aqueous cleavage of the Si-H bond of Si(OH)-H on an edge of a ten-atom cage cut from silicon and capped with H, as on a (100) face (a cluster model of silicon) by F⁻ with NH4⁺, 3 further explicit waters, etchant at 1 mol/L, its parts already together, associative path by ωB97M-V/C-PCM//B3LYP-D4 (remark: this method missed its lab check; the vibrations don't confirm a saddle) -> first transition-state free energy referenced to the reactants at infinite separation (silicon–fluorine bond formation, 25 °C) 44.8 kJ mol⁻¹
aqueous cleavage of the Si-Si bond of SiH(OSiH3)(SiH3)-SiH3 (a cluster model of silicon's native oxide) by OH⁻ with N(CH3)4⁺, 3 further explicit waters, etchant at 1 mol/L, its parts already together, associative path by PBE0-D3(BJ)/SMD//B3LYP-D4 (remark: this method missed its lab check; in ωB97M-V/SMD it lies below a neighboring minimum, so is no barrier from that side) -> relative Gibbs energy of TS1 (Si-O bond forming and H transfer, 25 °C, separated reactants taken as zero) 27.5 kJ mol⁻¹, free energy of the third activated complex (H transfer) relative to the sum of the individual reactant free energies at 25 °C -2.8 kJ mol⁻¹
wet-etch cleavage of the Si-C bond of SiF3-CH2NH2 by HF2⁻ in water (cluster stand-in for an as-deposited or plasma-exposed low-k film), 3 further explicit waters, etchant at 1 mol/L, associative path by ωB97M-V/C-PCM//B3LYP-D4 (remark: this method missed its lab check; no saddle was found, so a constrained structure stands in for it) -> first transition-state free energy referenced to the reactants at infinite separation (silicon–fluorine bond formation, 25 °C) 28.5 kJ mol⁻¹
the aqueous cleavage of the Si-N bond of Si(OH)3-NHSiH3 (a cluster model of silicon nitride) by acid hydrolysis with H3O⁺, no further explicit waters, etchant at 1 mol/L, associative path by DLPNO-CCSD(T)/CBS//B3LYP-D4 plus ωB97M-V/SMD solvation (remark: this method missed its lab check; no saddle was found, so a constrained structure stands in for it; with so few waters the separated reactants lie too high, so the etchant seems too reactive) -> first transition-state free energy referenced to the reactants at infinite separation (silicon–oxygen bond formation, 25 °C) -23.2 kJ mol⁻¹
aqueous silicon–hydrogen bond oxidation in the Si(SiH3)2F–H cluster model of Si with ClO⁻ as the oxidant, 3 further explicit waters, etchant at 1 mol/L, multistep oxidation by PBE0-D3(BJ)/SMD//B3LYP-D4 (remark: this method missed its lab check; no saddle was found, so a constrained structure stands in for it) -> first transition-state free energy referenced to the reactants at infinite separation (silicon–oxygen bond formation, 25 °C) 40.6 kJ mol⁻¹